Simulation summary

According to DFT-PBEsol, Nb$_{2}$Ge (I4/mmm) has a shear modulus of 47 GPa and a Young's modulus of 131 GPa.
At the DFT-r2SCAN level, Ga$_{2}$MoTi$_{5}$H$_{2}$ (P4/mmm) shows a shear modulus of 55 GPa and a Young's modulus of 148 GPa.
At the DFT-PBEsol level, K2AgAu2 (Immm) shows a shear modulus of 17 GPa and a Young's modulus of 44 GPa.
According to r2SCAN+rVV10, CdMg$_{2}$Ag$_{2}$Te$_{4}$ (C2/m) has a shear modulus of 19 GPa and a Young's modulus of 49 GPa.
According to DFT-r2SCAN, RuSr$_{4}$O$_{6}$ (R$\bar{3}$c) has a shear modulus of 56 GPa and a Young's modulus of 143 GPa.
At the DFT-PBEsol level, Hf3ZrO8 (P-42m) shows a shear modulus of 69 GPa and a Young's modulus of 185 GPa.
According to r2SCAN+U, AlFeMg$_{3}$GeO$_{8}$ (R3m) has a shear modulus of 98 GPa and a Young's modulus of 250 GPa.
At the r2SCAN+rVV10 level, AlP (P42/mnm) shows a shear modulus of 31 GPa and a Young's modulus of 83 GPa.